DFT results

r2SCAN+rVV10 predicts that the reaction Co(acac)* + Cl* + Hacac(g) → Co(acac)2* + HCl(g) at a top Co atom (originally bonded to 5 Cl) on (10-14) CoCl2 surface (1.49 nm² surface cell) (remark: not checked against measurements) has a ligand-uptake reaction energy of 0.17 eV.
r2SCAN meta-GGA gives an In atom (neighbours O at 2.11, 2.11, 2.12, 2.14 and 2.22 Å; nearest metal In at 3.25 Å; 2.69 Å from the defect) at interstitial H (charge 0; as H on metal; nearest metals Zn at 1.7 Å, In at 2.5 Å, In at 2.7 Å, Zn at 2.9 Å and In at 3.1 Å) in amorphous In-Ga-Zn oxide (In:Ga:Zn = 4:1:1) (remark: a learned potential made the glass; the structure isn't a minimum in HSE06; this method's Ga and In couplings were 30 to 70% too small in two measured radicals; the isotropic part lacks core polarization; this form is never the stable one in HSE06) an isotropic hyperfine constant A_iso of ¹¹⁵In of -68.1 MHz, a principal value of A(¹¹⁵In) with the smallest magnitude of -66.2 MHz, a second-strongest principal hyperfine coupling to the indium-115 nucleus of -67.6 MHz and a ¹¹⁵In A-tensor principal value (largest by absolute value) of -70.6 MHz.
r2SCAN + transition-state theory with a kT/h prefactor predicts that a regular O atom near the interface of amorphous SiO2 on amorphous InGaZnO4 (6.4 Å into the amorphous InGaZnO4 from interface 1, total charge +1, reaction: O-H → H on another O, sought towards the channel's middle) (remark: one path at one site in one model; not checked against measurements) has a common logarithm of the zero-point-corrected back-reaction rate in s⁻¹ at 125 °C of 10.9 and a common logarithm of the zero-point-corrected back-reaction rate in s⁻¹ at 400 °C of 12.0.
one-shot HSE06 on r2SCAN+rVV10 orbitals and geometries predicts that a free-standing (110) film of 16 cation layers cut from monoclinic (P21/c) HfO2 (bare) (remark: not checked against measurements; the k-mesh can miss a band edge) has an EA (bulk band edge, mean of both faces) of 1.19 eV.
r2SCAN + Boltzmann transport gives Ag2ScAl [Fm-3m, #225] (remark: this method missed its lab check) a phonon-limited electron mean free path at 295 K, calculated as ρλ divided by the phonon-limited resistivity of 8.18 nm and a current-weighted electron MFP at 295 K of 8.84 nm.
transition-state theory on HSE06-D3(BJ)//r2SCAN+rVV10 gives the reaction O-H* + butanal → O-(butanal·H)* on methyl-terminated amorphous SiO2 with residual OH (2.8 Si-CH3 and 1.4 OH per nm²), a model of SiOCH (in-plane cell area 1.45 nm², pressure of the gas 10 Pa) (remark: r2SCAN+rVV10 missed its lab check on sticking probabilities; one patch of a glass that a learned potential made; the slab may have a lower form) an activation energy of the reaction from the adsorbed state, from the local Arrhenius slope at 250 °C of 1.82 eV, a log10 of the rate constant from the adsorbed state in s⁻¹ at 250 °C of -5.3, a decadic logarithm of the reverse reaction rate constant, k in s⁻¹, at 250 °C of -3.6 and a log10 of the forward rate per site in s⁻¹ at 250 °C, ignoring the reverse reaction of -10.7.
r2SCAN+rVV10 gives the band of the Mo-O stretch of O bonded to Mo (one mode per cell) at the reacting site after the step O-H* + MoOCl4 → O-MoOCl3* + HCl on hydroxylated α-Al2O3(0001) slab bearing 15.3 bridging OH per square nanometer of surface (cell area 1.4 nm²) (remark: such values missed their lab check in r2SCAN+rVV10; the product may have lower forms) a harmonic wavenumber of 1006 cm^-1 and an ω_harm (D in place of H) of 1004 cm^-1.
ωB97M-V/SMD//B3LYP-D4 predicts that the aqueous cleavage of the Si-Si bond of SiH(SiH3)2-SiH3 (a cluster model of silicon) by water (3 further explicit waters, in pure water, direct path with no adduct) (remark: this method missed its lab check) has a gas-phase ΔEel part of the activation Gibbs energy at 25 °C of 173.7 kJ mol⁻¹, an implicit solvation contribution to the free energy barrier at 25 °C of -71.6 kJ mol⁻¹, a ΔZPVE term in ΔG‡ (25 °C) of -1.1 kJ mol⁻¹, a thermal enthalpy term in the activation free energy at 25 °C of 0.9 kJ mol⁻¹ and an activation entropy term −TΔS‡ at 25 °C of 39.4 kJ mol⁻¹.
B2GP-PLYP-D3(BJ)//ωB97X-D3(BJ) gives the gas-phase dissociative ionization e⁻ + MoCl5(NCO) → MoCl4(NCO) + Cl⁺ + 2 e⁻ (remark: not checked against measurements) a thermodynamic threshold energy at 0 K of 14.62 eV.
r2SCAN+rVV10//rev-vdW-DF2 predicts that H2 adsorbed on Ir(111) precovered with 13.6 F per nm² (1.03 nm² cell) (remark: the same calculation in rev-vdW-DF2 missed its lab check on clean surfaces; it binds differently on the clean surface) has an adsorption energy difference from the bare surface (positive if weaker) of -1.04 eV.
r2SCAN meta-GGA gives the 13 O atoms (those within 4 Å of the defect) at interstitial H (charge -1; as H on metal; nearest metals Ga at 1.7 Å, Zn at 1.8 Å, Ga at 2.5 Å, In at 2.9 Å and In at 3.2 Å) in amorphous InGaZnO4 (cooled at 3 K/ps) (remark: not checked against measurements; a learned potential made the glass; usually not the lowest form at this charge; without the cell's charged background, about 0.2 eV higher per unit of positive charge) a mean initial-state O 1s core-level shift (CLS) in binding energy vs. the same atoms without the defect of -0.16 eV.
r2SCAN meta-GGA predicts that an O atom (bonded to 3 In and 1 Ga; 3.03 Å from the defect) at interstitial H (charge -1; as a hydroxyl; nearest metals Ga at 2.4 Å, Ga at 2.4 Å, Ga at 2.6 Å, In at 2.9 Å and In at 3.1 Å) in non-crystalline In-Ga oxide of metal composition In:Ga = 1:1 (remark: such values missed their lab check; a learned potential made the glass; it may ionize in a larger cell; metals trap two of the electrons, and in HSE06 such forms are almost never as stable as charge +1; includes a lasting rearrangement of the glass) has a ¹⁷O C_Q of -2.12 MHz and an EFG asymmetry parameter η of 0.34.